Simulation summary

r2SCAN with HSE06 band edges gives a silver substitutional on zinc in ordered Mg0.25Zn0.75Se [P-43m, No. 215] (atomically ordered alloy, growth limit most favourable to defect formation, silver and zinc chemical potentials of -0.18 and -1.66 eV, respectively, measured from the elements) (remark: not checked against measurements) a defect formation energy of the -1 charge state for E_F at the valence band edge of 1.64 eV and a formation energy (E_F = E_g/2) of 0.32 eV.
rev-vdW-DF2 gives the band of the antisymmetric Sn-O stretch of O bonded to Mo and three Sn (the higher in wavenumber of 2 such; one mode per cell) at the reacting site after the step MoO2Cl2 → MoO2Cl* + Cl* on uncovered rutile SnO2(110) slab (1.3 nm² supercell) (remark: not checked against measurements; the product may have lower forms; less sure, as it couples to atoms that were held) an infrared intensity I_⊥ (per cell, field perpendicular to the surface plane) of 0.4 km/mol.
DD-RSH-CAM predicts that a gold interstitial defect in Al7BN8 [Cm, No. 8] (atomically ordered alloy) (remark: a lower state may be missing; spin-orbit coupling matters here, and is left out; less sure for a partly filled d or f shell; this method missed its lab check) has an ε(+1/-1) − E_v of 4.40 eV and an E_c − ε(+1/-1) of 1.50 eV.
HSE06 hybrid DFT gives a sulfur interstitial defect in wurtzite beryllium oxide (in the energetically most favorable arrangement on its migration route) (remark: not checked against measurements) a lowest eigenvalue of the elastic dipole tensor in charge state -2, with the Fermi level at the VBM (positive for lattice expansion) of 41.6 eV, a middle eigenvalue of the elastic dipole tensor, charge state -2, E_F at the valence band maximum (positive for lattice expansion) of 42.6 eV and a maximum principal elastic dipole, charge -2, E_F − E_VBM = 0 (positive for expansion) of 50.1 eV.
LAK on r2SCAN geometries predicts that an O atom (bonded to 3 In; to 3 In and 1 Ga without the defect; 3.03 Å from the defect) at an O vacancy with one H 3.2 Å away (charge -1; as H on metal; the missing O was bonded to 2 In, 1 Ga and 1 Zn; the metals nearest to the vacant site are Ga at 1.5 Å, In at 1.9 Å, In at 2.1 Å, Ga at 3.7 Å and In at 3.8 Å) in amorphous InGaZnO_x (In/Ga/Zn molar ratio 4/1/1) (remark: such values missed their lab check; a learned potential made the glass; it may ionize in a larger cell; metals trap two of the electrons, and in HSE06 such forms are almost never as stable as charge +1; includes a lasting rearrangement of the glass) has a ¹⁷O NMR quadrupolar coupling parameter C_Q of -4.98 MHz.
r2SCAN+rVV10 predicts that an N atom (in C3H8HfN; bonded to 2 C and Hf) of the adsorbed product of the step O-H* + (O)2Hf(NEtMe)2* → (O)3Hf(NEtMe)* + HNEtMe (earlier: Hf(NEtMe)4 binds at O-H and loses NEtMe as HNEtMe, then the grafted group loses NEtMe as HNEtMe to another O-H) on hydroxylated monoclinic HfO2(001) surface (7.6 bridging OH/nm²) (surface concentration Γ = 0.95 nm⁻²) (remark: the product may have lower forms) has a nitrogen–carbon bond length of 1.45 Å, a nitrogen–hafnium bond length of 2.03 Å and a height h above the top non-H atom of the adsorbate-free slab of 2.8 Å.
HSE06 on r2SCAN geometries predicts that an H atom (neighbours Zn at 1.60 Å (which has 3 O), Zn at 1.62 Å (3 O); nearest O at 2.44 and 2.69 Å) at an O vacancy holding two H (charge 0; as two H on metals; the missing O was bonded to 1 In and 2 Zn; nearest metals Zn at 2.0 Å, In at 2.1 Å, Zn at 2.3 Å, In at 3.4 Å and In at 3.4 Å) in amorphous In-Zn oxide (In:Zn = 2:1) (remark: such values missed their lab check, which had only other elements; a learned potential made the glass) has an electric quadrupole coupling constant C_Q of the ²H nucleus of 0.066 MHz and a quadrupole asymmetry parameter η of 0.73.
r2SCAN + one-dimensional multiphonon theory with HSE06 coupling predicts that the carbon-vacancy pair (C(O)–V(O)) in α-quartz silica [P3_221, No. 154] (N↑ − N↓ equivalent to 1 μB at q = -1 and 0 μB at q = -2) (remark: the repulsion is overstated; such values missed their lab check badly, and real capture can be far faster) has a direct multiphonon electron capture cross-section at 300 K, charge state -1 of 1.4e-18 cm².